{"compound": "Mo2GaC MAX phase", "space_group": "#194", "method": "SCAN+rVV10", "mean density of states in a window of roughly ±0.2 eV centred on EF [states/eV per atom]": 0.511, "energy relative to the R3m phase [meV per atom]": -1.61}
{"compound": "InZr3", "space_group": "#139", "method": "r²SCAN+rVV10", "mean density of states in a window of roughly ±0.2 eV centred on EF [states/eV per atom]": 0.839, "average band velocity magnitude at EF [10⁵ m/s]": 3.324}
{"compound": "Ba2Ag", "space_group": "#38", "method": "PBEsol", "mean density of states in a window of roughly ±0.2 eV centred on EF [states/eV per atom]": 0.934, "average band velocity magnitude at EF [10⁵ m/s]": 3.126, "Voigt–Reuss–Hill shear modulus [GPa]": 8.28, "polycrystalline Young's modulus (Hill) [GPa]": 21.43, "Drude ħω_p (rms average over x, y and z) [eV]": 2.786, "orientation-averaged ρλ product [10⁻¹⁶ Ω m²]": 25.98}
{"compound": "MgAgCuIn", "space_group": "#216", "method": "PBEsol", "mean density of states in a window of roughly ±0.2 eV centred on EF [states/eV per atom]": 0.206, "average band velocity magnitude at EF [10⁵ m/s]": 13.63, "Voigt–Reuss–Hill shear modulus [GPa]": 27.03, "polycrystalline Young's modulus (Hill) [GPa]": 73.54, "elastic stiffness c11 [GPa]": 98.08, "elastic stiffness c12 [GPa]": 82.54}
{"compound": "NbMoCN", "space_group": "#160", "method": "HSE06", "mean density of states in a window of roughly ±0.2 eV centred on EF [states/eV per atom]": 0.277, "average band velocity magnitude at EF [10⁵ m/s]": 6.777}
{"compound": "Zr2NbAg", "space_group": "#123", "method": "r²SCAN-L", "mean density of states in a window of roughly ±0.2 eV centred on EF [states/eV per atom]": 1.050, "average band velocity magnitude at EF [10⁵ m/s]": 3.344}
{"compound": "C15 TiCo2", "system": "+5.4% shear strain between [001] and [110]", "method": "r²SCAN+rVV10", "mean density of states in a window of roughly ±0.2 eV centred on EF [states/eV per atom]": 1.341}
{"compound": "V2In3", "space_group": "C2/m", "method": "r2SCAN", "mean density of states in a window of roughly ±0.2 eV centred on EF [states/eV per atom]": 0.516}
{"compound": "BaSrZn2SiSn", "space_group": "P3m1", "method": "WC", "mean density of states in a window of roughly ±0.2 eV centred on EF [states/eV per atom]": 0.234}
{"compound": "BaSr3Co2Pd2N2", "space_group": "#69", "system": "+0.5% biaxial strain in the (010) plane", "method": "HSE06", "mean density of states in a window of roughly ±0.2 eV centred on EF [states/eV per atom]": 0.315, "strain energy [meV per atom]": 0.630, "half-trace of the in-plane stress tensor (compression negative) [GPa]": 0.975}
{"compound": "Mo3Ni2", "space_group": "C2/m", "method": "optB86b-vdW", "mean density of states in a window of roughly ±0.2 eV centred on EF [states/eV per atom]": 0.521}
{"compound": "Nb2CSb MAX phase", "method": "optB88-vdW", "mean density of states in a window of roughly ±0.2 eV centred on EF [states/eV per atom]": 0.593}
{"compound": "Sr2CuGe", "space_group": "#38", "method": "r2SCAN", "mean density of states in a window of roughly ±0.2 eV centred on EF [states/eV per atom]": 0.563, "average band velocity magnitude at EF [10⁵ m/s]": 3.552, "Drude ħω_p (rms average over x, y and z) [eV]": 2.895, "orientation-averaged ρλ product [10⁻¹⁶ Ω m²]": 24.36}
{"compound": "AuSn", "space_group": "#187", "system": "on the lattice of AuAl", "method": "HSE06", "mean density of states in a window of roughly ±0.2 eV centred on EF [states/eV per atom]": 0.362}
{"compound": "SrMgAu2Ga2", "space_group": "P-3m1", "method": "rev-vdW-DF2", "mean density of states in a window of roughly ±0.2 eV centred on EF [states/eV per atom]": 0.375}
{"compound": "A15 molybdenum", "method": "BEEF-vdW", "mean density of states in a window of roughly ±0.2 eV centred on EF [states/eV per atom]": 0.593}